First-principles data

formula & symmetry & method & remark & bulk over shear modulus & longitudinal sound speed [km/s] & transverse sound speed [km/s] & mean sound speed [km/s] & Debye temperature [K] & minimum lattice thermal conductivity [W/(m K)] \\
\hline
rhombohedral Zr$_{2}$Fe$_{3}$Ir & R-3m & DFT-r2SCAN & metallic, and in good metals electrons carry most of the heat & 1.96 & 5.32 & 2.93 & 3.27 & 390 & 1.0 \\
Y3Ag2Al3 & Cmcm & DFT-r2SCAN & metallic, and in good metals electrons carry most of the heat & 1.82 & 5.05 & 2.84 & 3.16 & 334 & 0.75 \\
monoclinic Y$_{8}$P$_{3}$S$_{4}$ & C2/m & DFT-r2SCAN & metallic, and in good metals electrons carry most of the heat & 1.53 & 6.07 & 3.58 & 3.97 & 416 & 0.91 \\
monoclinic K$_{2}$Co(SO$_{4}$)$_{2}$·6H$_{2}$O & P2$_{1}$/c & r2SCAN+U & - & 2.45 & 4.39 & 2.26 & 2.53 & 344 & 1.0 \\
trigonal ZrTiSbP & P-3m1 & DFT-r2SCAN & metallic, and in good metals electrons carry most of the heat & 1.69 & 5.91 & 3.40 & 3.77 & 416 & 0.97 \\
triclinic Ni$_{4}$Mo$_{4}$O$_{17}$(O$_{2}$) & P1 & r2SCAN+U & - & 2.03 & 4.74 & 2.59 & 2.88 & 347 & 0.90 \\
rhombohedral MgNb$_{3}$Fe$_{8}$ & R3m & DFT-r2SCAN & metallic, and in good metals electrons carry most of the heat & 1.62 & 5.94 & 3.46 & 3.84 & 479 & 1.3 \\
triclinic Nb$_{2}$VMo$_{8}$ & P1 & DFT-r2SCAN & metallic, and in good metals electrons carry most of the heat & 2.36 & 6.35 & 3.30 & 3.70 & 439 & 1.1 \\